compound; space group; case; functional; ΔEf [eV atom⁻¹]
SnNb2AsO7F; Pc; -; r2SCAN+rVV10; -2.42
Mn2TiO5; C2/c; -; DFT-HSE06; -2.31
Na2LaNdTe4; Cm; -; DFT-r2SCAN; -1.60
NbSbO5; P-1; -; DFT-r2SCAN; -2.18
K2Ba10Si4O18(O2); P4/m; -; DFT-r2SCAN; -2.91
AgPO3; P21/c; -; DFT-r2SCAN; -1.69
Fe3Co9Al4; Pm-3m; -; DFT-r2SCAN; -0.36
H2TeO4; P21/c; -; r2SCAN+D4; -1.03
BaSrAlNbO6; F-43m; -; DFT-r2SCAN; -3.25
Li2Cd13Sn2Te16; P-42m; -; r2SCAN+rVV10; -0.47
Ni3IrPt2; C2/m; -; DFT-r2SCAN; -0.06
Y2Tc3Ga; P63/mmc; -; DFT-r2SCAN; -0.35
Sc3ZrO6; P21/m; -; DFT-r2SCAN; -3.67
Be2TeSe; Pna21; -; HSE06+D3; -0.66
Li7Ag32InO2F38; P-4; no spin; DFT-r2SCAN; -1.48
Pm2SiO4Se; Pbcm; -; DFT-r2SCAN; -3.30